Calculations on tetrakis(tert-butoxo)hafnium adsorbed on a full inhibitor layer of bis(dimethylamino)dimethylsilane (bound by SiMe2(NMe2)2 + H* → SiC4H12N* + C2H7N; 2.1 per nm²) on a-SiO2 slab with 4.1 surface OH per nm² (1.45 nm² cell) with transition-state theory on r2SCAN+rVV10 (remark: not checked against measurements; crowded by its periodic images; one patch of a glass that a learned potential made; the slab has a lower form; with estimated vibrations) yield a Arrhenius activation energy of molecular desorption (250 °C) of 0.84 eV, a log10 of the prefactor of molecular desorption in s⁻¹ (250 °C) of 20.8, a log10 of the rate constant of molecular desorption in s⁻¹ (150 °C) of 10.8 and a log10 of the rate constant of molecular desorption in s⁻¹ (250 °C) of 12.8.

Calculations on bis(dimethylamino)dimethylsilane adsorbed on β-Si3N4(0001) with 6.0 × 10¹⁴ cm⁻² OH and 6.0 × 10¹⁴ cm⁻² NH (1.50 nm² cell) with transition-state theory on HSE06-D3(BJ)//r2SCAN+rVV10 (remark: not checked against measurements; the slab has a lower form) yield a Arrhenius activation energy of molecular desorption (250 °C) of 0.93 eV, a log10 of the rate constant of molecular desorption in s⁻¹ (150 °C) of 7.1, a log10 of the rate constant of molecular desorption in s⁻¹ (250 °C) of 9.3, a log10 of the rate constant of molecular desorption in s⁻¹ (350 °C) of 10.7 and a log10 of the rate constant of molecular desorption in s⁻¹ (450 °C) of 11.7.

With transition-state theory on r2SCAN+rVV10, we obtain for MoOCl4 adsorbed on a full inhibitor layer of ethanol (bound by EtOH + OH* → C2H5O* + H2O; 5.4 per nm²), less one molecule per cell, on amorphous Al2O3 with 7.2 OH per nm² (1.11 nm² cell) (remark: not checked against measurements; one patch of a glass that a learned potential made; the slab has a lower form; with estimated vibrations) a Arrhenius activation energy of molecular desorption (400 °C) of 0.82 eV, a log10 of the prefactor of molecular desorption in s⁻¹ (400 °C) of 17.5, a log10 of the rate constant of molecular desorption in s⁻¹ (250 °C) of 9.5, a log10 of the rate constant of molecular desorption in s⁻¹ (400 °C) of 11.3 and a log10 of the rate constant of molecular desorption in s⁻¹ (550 °C) of 12.4.

With transition-state theory on r2SCAN+rVV10, we obtain for butanethiol adsorbed on Ru(0001) with O adatoms occupying 25% of the hcp hollow sites in a (2×2) array (1.01 nm² cell) (remark: not checked against measurements) a Arrhenius activation energy of molecular desorption (250 °C) of 1.80 eV, a log10 of the prefactor of molecular desorption in s⁻¹ (250 °C) of 18.1, a log10 of the rate constant of molecular desorption in s⁻¹ (150 °C) of -3.4, a log10 of the rate constant of molecular desorption in s⁻¹ (250 °C) of 0.7, a log10 of the rate constant of molecular desorption in s⁻¹ (350 °C) of 3.5 and a log10 of the rate constant of molecular desorption in s⁻¹ (450 °C) of 5.5.

Calculations on AlCl3 adsorbed on bare W(110) (1.13 nm² cell) with transition-state theory on rev-vdW-DF2//r2SCAN+rVV10 (remark: this method missed its lab check on desorption) yield a Arrhenius activation energy of molecular desorption (250 °C) of 2.32 eV, a log10 of the rate constant of molecular desorption in s⁻¹ (150 °C) of -11.2, a log10 of the rate constant of molecular desorption in s⁻¹ (250 °C) of -5.9, a log10 of the rate constant of molecular desorption in s⁻¹ (350 °C) of -2.3 and a log10 of the rate constant of molecular desorption in s⁻¹ (450 °C) of 0.2.